DFT results

1. cesium scandium molybdate (#164): r2SCAN number of electrons in occupied 2p states per O atom 4.8, VBM-referenced center of mass of the occupied O 2p partial DOS -1.66 eV
2. C12H12Br2CdN4O6 (#43): r2SCAN+rVV10 elastic stiffness C11 16.6 GPa, elastic stiffness C12 14.9 GPa, elastic stiffness C13 10.2 GPa, elastic stiffness C22 33.9 GPa, elastic stiffness C23 8.9 GPa, elastic stiffness C33 20.6 GPa
3. TiTa14Cr (#65): r2SCAN Ta–Cr nearest-neighbor distance 2.79 Å, nearest-neighbour spacing d(Ta–Ta) 2.82 Å, Ti–Ta nearest-neighbor distance 2.82 Å
4. La8Sn5Bi (#82), 119Sn Mössbauer spectroscopy: r2SCAN mean isomer shift δ with respect to CaSnO3 or SnO2 1.91 mm/s
5. Ba2Pt2GaSn3 (#8): r2SCAN volume 26.6 A^3/atom
6. thallium selenate (#19): r2SCAN elastic stiffness C44 10.3 GPa, elastic stiffness C55 9.9 GPa, elastic stiffness C66 9.4 GPa
7. Zr2Pd3Au (#99): r2SCAN Zr 4d contribution to N(EF) in states per eV per Zr atom 0.44, Pd 4d contribution to N(EF) in states per eV per Pd atom 0.076, Au 5d contribution to N(EF) in states per eV per Au atom 0.031
8. Ba3Gd4O9 (#146): r2SCAN average QTAIM atomic volume of Ba 26.0 Å^3, average QTAIM atomic volume of Gd 15.1 Å^3, average QTAIM atomic volume of O 16.1 Å^3
9. NaLiPo (#129): r2SCAN+rVV10 conduction-band density-of-states effective mass 0.15 m0, effective density of states in the conduction band at 300 K 1.5e+18 cm^-3, gap to the next-higher conduction band 0.58 eV, effective hole mass 0.59 m0, valence band DOS mass 3.0 m0, valence-band effective DOS at 300 K 1.3e+20 cm^-3
10. Cu2Fe3P6TeO24 (#1): r2SCAN+U P–O nearest-neighbor distance 1.49 Å, Cu–O nearest-neighbor distance 1.89 Å, Fe–O nearest-neighbor distance 1.90 Å, Te–O nearest-neighbor distance 1.90 Å
11. ZrTiN2 (#141): r2SCAN Zr 4d contribution to N(EF) in states per eV per Zr atom 0.41, Ti 3d contribution to N(EF) in states per eV per Ti atom 0.95, N 2p contribution to N(EF) in states per eV per N atom 0.11
12. K4BiNp3O12 (#12): r2SCAN volume 15.9 A^3/atom